amorphous Fe76Co14B5P5; r2SCAN meta-GGA (remark: a learned potential made the glass); mass density ρm 7.565 g/cm³; mean coordination number 12.5; average bond length 2.549 Å; energy of formation 0.0379 eV per atom
amorphous Se75S16Sb9; r²SCAN+rVV10 (remark: a learned potential made the glass); mass density ρm 4.099 g/cm³; Young modulus 12.4 GPa; average bond length 2.388 Å; energy of formation 0.0493 eV per atom
amorphous S48Te27Ge25; r²SCAN with HSE06's shift (remark: a learned potential made the glass); real part of the refractive index at 1550 nm 2.553
amorphous Ta2O5-doped GeO2 (23.5 mol% Ta2O5); r²SCAN with HSE06's shift (remark: a learned potential made the glass); calculated Tauc bandgap Eg 4.95 eV; real part of the refractive index at 633 nm 1.856
amorphous Ta2O5-La2O3-Nb2O5 (25 mol% La2O3 and 23 mol% Nb2O5, balance Ta2O5); r²SCAN+rVV10 (remark: a learned potential made the glass); mass density ρm 6.664 g/cm³; Young modulus 77.5 GPa; mean number of nearest neighbours around a cation 6.21; average bond length 2.138 Å; energy of formation -3.19 eV per atom
Si0.65B0.35O1.282N0.362 glass; r²SCAN with HSE06's shift (remark: a learned potential made the glass); calculated Tauc bandgap Eg 6.10 eV; real part of the refractive index at 633 nm 1.575
amorphous S45Ge20Si20Ga15; a learned potential; ρ_mass 2.980 g/cm³; atomic density (N) 39.86 atoms/nm³; mean coordination number 3.183
amorphous Te45Ge35As15Sb5; r²SCAN with HSE06's shift (remark: a learned potential made the glass; this method failed a lab check: Tauc gap, between like materials); calculated Tauc bandgap Eg 0.521 eV
amorphous Te30S25Se25Ge20; r²SCAN with HSE06's shift (remark: a learned potential made the glass; this method failed a lab check: Tauc gap, between like materials); calculated Tauc bandgap Eg 1.12 eV
amorphous C65B18N17 (ρ = 2.935 g/cm³); r²SCAN+rVV10 (remark: a learned potential made the glass); Young modulus 503 GPa; mean coordination number 3.43; average bond length 1.494 Å; energy of formation 0.245 eV per atom; p 15 GPa
amorphous Hf43La39Al18 oxide; r2SCAN meta-GGA (remark: a learned potential made the glass); static relative permittivity εr 19.5
amorphous Si59Mg41 oxide; r²SCAN with HSE06's shift (remark: a learned potential made the glass); calculated Tauc bandgap Eg 6.06 eV; real part of the refractive index at 633 nm 1.559
amorphous Al2O3-Sc2O3-Lu2O3 (35 mol% Sc2O3 and 14 mol% Lu2O3, balance Al2O3); r²SCAN with HSE06's shift (remark: a learned potential made the glass); calculated Tauc bandgap Eg 5.69 eV; real part of the refractive index at 633 nm 1.863
amorphous Ge50P11Si8S31; r²SCAN with HSE06's shift (remark: a learned potential made the glass; this method failed a lab check: Tauc gap, between like materials); calculated Tauc bandgap Eg 0.497 eV
amorphous Si67Al33 oxynitride with 30% N; r²SCAN with HSE06's shift (remark: a learned potential made the glass); calculated Tauc bandgap Eg 5.33 eV; real part of the refractive index at 633 nm 1.697
amorphous Se42Ge30Te18P10; r²SCAN with HSE06's shift (remark: a learned potential made the glass; this method failed a lab check: Tauc gap, between like materials); calculated Tauc bandgap Eg 0.842 eV
amorphous As41Te39Sb11Ge9; r²SCAN+rVV10 (remark: a learned potential made the glass); mass density ρm 5.360 g/cm³; Young modulus 23.1 GPa; mean coordination number 2.76; average bond length 2.643 Å; energy of formation 0.0813 eV per atom
amorphous Si0.41Ca0.25B0.19Al0.15O1.35N0.15; r2SCAN meta-GGA (remark: a learned potential made the glass); static relative permittivity εr 6.73
amorphous Ta2O5-Nb2O5-GeO2 (26.3 mol% Nb2O5 and 24.6 mol% GeO2, balance Ta2O5); r²SCAN+rVV10 (remark: a learned potential made the glass); mass density ρm 6.065 g/cm³; Young modulus 84.2 GPa; mean number of nearest neighbours around a cation 5.41; average bond length 1.936 Å; energy of formation -2.80 eV per atom
amorphous Ge0.3Te0.2S0.5; r²SCAN+rVV10 (remark: a learned potential made the glass); mass density ρm 3.555 g/cm³; Young modulus 19.3 GPa; mean coordination number 2.60; average bond length 2.336 Å; energy of formation -0.204 eV per atom
amorphous Se59Ge16Te16Sb9; r2SCAN meta-GGA (remark: a learned potential made the glass); static relative permittivity εr 13.8
amorphous SiO2-B2O3-K2O (30 mol% B2O3 and 3.3 mol% K2O, balance SiO2); r²SCAN+rVV10 (remark: a learned potential made the glass); mass density ρm 2.081 g/cm³; Young modulus 37.6 GPa; mean number of nearest neighbours around a cation 3.72; average bond length 1.661 Å; energy of formation -2.77 eV per atom
amorphous Si0.59B0.27Mg0.14O1.57N0.1; r2SCAN meta-GGA (remark: a learned potential made the glass); static relative permittivity εr 4.84
amorphous SiO2-La2O3-TiO2 (21.2 mol% La2O3 and 13.3 mol% TiO2, balance SiO2); r²SCAN+rVV10 (remark: a learned potential made the glass); mass density ρm 4.127 g/cm³; Young modulus 72.6 GPa; mean number of nearest neighbours around a cation 5.18; average bond length 2.074 Å; energy of formation -3.32 eV per atom
amorphous Se33Ge25Te22Sb20; r²SCAN+rVV10 (remark: a learned potential made the glass); mass density ρm 5.184 g/cm³; Young modulus 22.8 GPa; mean coordination number 2.77; average bond length 2.627 Å; energy of formation -0.0800 eV per atom
amorphous Zr34Al25Cu22Hf19; r2SCAN meta-GGA (remark: a learned potential made the glass); mass density ρm 7.614 g/cm³; mean coordination number 12.2; average bond length 2.970 Å; energy of formation -0.180 eV per atom
amorphous SiO2-B2O3-P2O5 (15.6 mol% B2O3 and 9.4 mol% P2O5, balance SiO2); r²SCAN with HSE06's shift (remark: a learned potential made the glass); calculated Tauc bandgap Eg 7.95 eV; real part of the refractive index at 633 nm 1.482
amorphous Zn0.68Ga0.24In0.08O1.16; r²SCAN+rVV10 (remark: a learned potential made the glass); mass density ρm 5.552 g/cm³; Young modulus 94.2 GPa; mean number of nearest neighbours around a cation 4.28; average bond length 1.974 Å; energy of formation -1.69 eV per atom
amorphous Se45Sb31Te19S5; r²SCAN+rVV10 (remark: a learned potential made the glass); mass density ρm 5.269 g/cm³; Young modulus 19.8 GPa; average bond length 2.665 Å; energy of formation -0.106 eV per atom
amorphous Si0.95B0.05O0.61N0.91; r²SCAN with HSE06's shift (remark: a learned potential made the glass); calculated Tauc bandgap Eg 5.32 eV; real part of the refractive index at 633 nm 1.834
amorphous Ni65Ta30B5; r2SCAN meta-GGA (remark: a learned potential made the glass); mass density ρm 12.31 g/cm³; mean coordination number 12.0; average bond length 2.597 Å; energy of formation -0.152 eV per atom
amorphous Si31As19Se37Te13; r²SCAN with HSE06's shift (remark: a learned potential made the glass); real part of the refractive index at 1550 nm 2.573